Computed values

Calculations on HF attack on an In(OH)2(H2O)-PH2 cluster representing InP with In–P bond rupture in aqueous medium (2 further explicit waters, etchant at 1 mol/L, a path on which the metal first binds the new group) with LC-ωPBE-D3(BJ)/SMD//B3LYP-D4 (remark: this method missed its lab check; the change with temperature is unreliable; the metal has fewer neighbors than in many solids, so may react far more easily than its film; the metal may hold too few waters; ωB97M-V's barriers on metals are below measured ones) yield a log10 of the Eyring rate constant per bond (s⁻¹) at 80 °C and 1 M etchant of 1.0.
Calculations on the aqueous cleavage of the Ge-Si bond of GeH2(OH)-SiH3 (a cluster model of SiGe) by NH2O⁻ (3 further explicit waters, etchant at 1 mol/L, associative path) with r2SCAN-D4/SMD//B3LYP-D4 (remark: this method missed its lab check; the change with temperature is unreliable; ωB97M-V's barriers for Ge and SiGe are far above those from measured etch rates) yield a log10 of the Eyring rate constant per bond (s⁻¹) at 80 °C and 1 M etchant of -1.2.
Calculations on the combined attack of HF and H3O⁺ on a Si(GeH3)2(OH)-GeH3 cluster representing SiGe with Si–Ge bond rupture in aqueous medium (3 further explicit waters, etchant at 1 mol/L, its parts already together, associative path) with PBE0-D3(BJ)/SMD//B3LYP-D4 (remark: this method missed its lab check; the change with temperature is unreliable; ωB97M-V's barriers for Ge and SiGe are far above those from measured etch rates) yield a per-bond log10 TST rate (rate in s⁻¹) for 1 M preassociated etchant at T = 80 °C of -5.1.
With PBE0-D3(BJ)/SMD//B3LYP-D4, we obtain for HF attack on a Ga(OH)2(H2O)-AsH2 cluster representing GaAs with Ga–As bond rupture in aqueous medium (no further explicit waters, etchant at 1 mol/L, a path on which the metal first binds the new group) (remark: this method missed its lab check; the change with temperature is unreliable; the metal has fewer neighbors than in many solids, so may react far more easily than its film; the metal may hold too few waters; ωB97M-V's barriers on metals are below measured ones) a log10 of the Eyring rate constant per bond (s⁻¹) at 80 °C and 1 M etchant of 1.3.
With PBE0-D3(BJ)/SMD//B3LYP-D4, we obtain for rupture of the silicon–oxygen bond of the low-k organosilicate model compound Si(CH3)F2-OSiH3 by the combined action of HF and H3O⁺ in an aqueous medium (3 further explicit waters, etchant at 1 mol/L, its parts already together, associative path) (remark: this method missed its lab check; the change with temperature is unreliable) a per-bond log10 TST rate (rate in s⁻¹) for 1 M preassociated etchant at T = 80 °C of 0.8.
With LC-ωPBE-D3(BJ)/SMD//B3LYP-D4, we obtain for aqueous silicon–hydrogen bond oxidation in the Si(SiH3)3–H cluster model of Si with H2O2 as the oxidizer (no further explicit waters, etchant at 1 mol/L, one-step oxidation) (remark: this method missed its lab check; the change with temperature is unreliable; a closed shell was kept, though an open one is lower; B3LYP-D4 and ωB97M-V disagree, so the saddle may be misplaced) a log10 of the Eyring rate constant per bond (s⁻¹) at 80 °C and 1 M etchant of -19.2.
Calculations on H3PO4 attack on a NbO(OH)2-ONbO(OH)2 cluster representing Nb2O5 with Nb–O bond rupture in aqueous medium (3 further explicit waters, etchant at 1 mol/L, a path on which the metal first binds the new group) with ωB97M-V/SMD//B3LYP-D4 (remark: this method missed its lab check; the change with temperature is unreliable; the metal has fewer neighbors than in many solids, so may react far more easily than its film; the metal may hold too few waters; ωB97M-V's barriers on metals are below measured ones; forms with a further bridge, which can be much lower, were left out) yield a log10 of the Eyring rate constant per bond (s⁻¹) at 160 °C and 1 M etchant of 7.9.
Calculations on Si–O bond cleavage by aqueous H2F3⁻ in the low-k organosilicate cluster model Si(CH3)(OH)2-OSi(OH)3 (3 further explicit waters, etchant at 1 mol/L, associative path) with PBE0-D3(BJ)/SMD//B3LYP-D4 (remark: this method missed its lab check; the change with temperature is unreliable) yield a log10 of the Eyring rate constant per bond (s⁻¹) at 80 °C and 1 M etchant of 1.9.
Calculations on Si-O hydrolysis of Si(OH)3-OSn(OH)3 (Sn silicate cluster) aided by H3PO4(aq) (3 further explicit waters, etchant at 1 mol/L, associative path) with PBE0-D3(BJ)/SMD//B3LYP-D4 (remark: this method missed its lab check; the change with temperature is unreliable; the metal has fewer neighbors than in many solids, so may react far more easily than its film; the metal may hold too few waters; forms with a further bridge, which can be much lower, were left out) yield a log10 of the Eyring rate constant per bond (s⁻¹) at 80 °C and 1 M etchant of 1.1 and a log10 of the Eyring rate constant per bond (s⁻¹) at 160 °C and 1 M etchant of 3.1.
With r2SCAN-D4/SMD//B3LYP-D4, we obtain for the aqueous cleavage of the Si-Si bond of SiF-Si at a corner of a ten-atom cage cut from silicon and capped with H, as on a (111) face (a cluster model of silicon) by acid hydrolysis with H3O⁺ (3 further explicit waters, etchant at 1 mol/L, associative path) (remark: this method missed its lab check; the change with temperature is unreliable; rough, as its top isn't a saddle; a lower path may exist; probably too high, as the hydronium must stay beside the bond) a log10 of the Eyring rate constant per bond (s⁻¹) at 80 °C and 1 M etchant of -12.9 and a log10 of the Eyring rate constant per bond (s⁻¹) at 160 °C and 1 M etchant of -10.1.
Calculations on Si–H oxidation in Si(GeH3)F2–H (SiGe model cluster) by HO2⁻(aq) (3 further explicit waters, etchant at 1 mol/L, multistep oxidation) with LC-ωPBE-D3(BJ)/SMD//B3LYP-D4 (remark: this method missed its lab check; the change with temperature is unreliable) yield a log10 of the Eyring rate constant per bond (s⁻¹) at 80 °C and 1 M etchant of -1.8.
Calculations on the aqueous cleavage of the Si-C bond of Si(OH)2-CH2 in the ring Si(OH)2CH2(SiH2CH2) (a cluster model of SiC or SiCO) by acid hydrolysis with H3O⁺ (3 further explicit waters, etchant at 1 mol/L, direct path with no adduct) with r2SCAN-D4/SMD//B3LYP-D4 (remark: this method missed its lab check; the change with temperature is unreliable; probably too high, as the hydronium must stay beside the bond) yield a log10 of the Eyring rate constant per bond (s⁻¹) at 80 °C and 1 M etchant of -3.3 and a log10 of the Eyring rate constant per bond (s⁻¹) at 160 °C and 1 M etchant of -2.1.